formula  space group  system  theory  result
cubic BaBiN$_3$  Pm$\bar{3}$m, #221  -  DFT-r2SCAN  heat of formation 0.82 eV/atom
tetragonal Ti$_6$ZnSn  P4/mmm, #123  2:2 superlattice  DFT-PBEsol  D(E) averaged from about 0.4 eV below to about 0.4 eV above E$_F$ 1.286 states/eV per atom
orthorhombic Ti$_2$Pd$_2$SiGe  Pmc2$_1$, #26  4:4 superlattice  DFT-r2SCAN  heat of formation -0.81 eV/atom
GeP  -  sheet, two layers, parallel, P over a deeper P  MACE-MPA-0+D3(BJ) (machine-learned potential)  binding energy per unit area between the two layers 0.616 J m-2
tetragonal CuIrAl$_4$  P4/mmm, #123  1:1 superlattice  DFT-r2SCAN  heat of formation -0.50 eV/atom
monoclinic YLuNb$_2$O$_8$  C2, #5  1:1 superlattice  DFT-PBEsol  heat of formation -3.27 eV/atom
rhombohedral CdZnS$_2$  R3m, #160  -  Stillinger-Weber (force field)  mean atomic volume 22.2 Å^3/atom
fluorite-type PtAl$_2$  -  -  DFT-r2SCAN  ν$_{VRH}$ 0.358; longitudinal wave velocity of the polycrystalline aggregate 5.001 km/s; aggregate shear-wave velocity V$_S$ 2.349 km/s; Debye temperature from elastic wave velocities 305.2 K